First-principles data

compound & space group & case & functional & result \\
\hline
Hf$_2$MoWN$_4$ & P$\bar{6}$m2, no. 187 & 1 + 1 superlattice & PET-MAD-S 1.6 (machine-learned potential) & V/N 10.6 A^3/atom \\
Mn$_2$Fe$_2$CoNi & P4mm, no. 99 & 1 + 1 superlattice & DFT (PBEsol) & net spin moment 1.77 μB/atom \\
InSbSe$_2$Te & - & nanosheet, two layers, parallel, Te over In & PBE+D3(BJ) & theoretical band-gap energy 0.00 eV \\
MnCrNi$_2$As$_2$ & Pmm2, no. 25 & 1 + 1 superlattice & DFT (PBEsol) & mean bond length at the Cr site for 9-fold coordination 2.629 Å \\